First-principles data

Calculations on Sb4S3Te3 in #12 (pressure: 3 GPa) with PBE+D3(BJ) yield a lattice parameter along the a axis of 19.55 Å, a b-axis length of 4.006 Å, a cell length c of 6.764 Å, a crystallographic density Dx of 6.076 g/cm^3, an average distance from each atom to its closest neighbor of 2.751 Å and a distance from antimony to the closest atom in its first coordination shell of 2.593 Å.